formula	symmetry	case	method	result
Nb1 S4 Te2 W2	Cm, no. 8	-	HSE06	near-Fermi-level density of states (DOS, window half-width ≈ 0.2 eV) 0.263 states/eV per atom
Hf-Ta-Fe compound Hf₃TaFe₄	P4/mmm, no. 123	(110) face, 10.9 Å film	PBEsol	near-Fermi-level density of states (DOS, window half-width ≈ 0.2 eV) 0.798 states/eV per atom; degree of spin polarisation around EF -3.49 %; largest local spin magnetic moment μ_spin 0.141 Bohr magnetons
Hf-Zr-Mn compound Hf₃Zr₂Mn	Cmmm, no. 65	-	HSE06	near-Fermi-level density of states (DOS, window half-width ≈ 0.2 eV) 0.393 states/eV per atom
Pd-Cu-In compound Pd₂CuIn	P3m1, no. 156	-	HISS	near-Fermi-level density of states (DOS, window half-width ≈ 0.2 eV) 0.289 states/eV per atom; avg. Fermi velocity vF 8.926 10⁵ m/s